Computed values

- clean (110) facet of GaAs, etch step *GaCl2 + HCl(g) → *GaCl2-Cl + H (on 1 As), where Cl is shared with Ga (HCl splitting its H-Cl bond; once the site has reacted with 2 HCl), lateral cell size: 1.35 nm²: RPBE//r2SCAN+rVV10 (remark: not checked against measurements; the molecule first splits at other atoms) barrier from an intermediate, ΔEa 0.88 eV, relative TS energy (separated reactants = 0) 0.49 eV, reverse activation barrier measured from an intermediate state 1.36 eV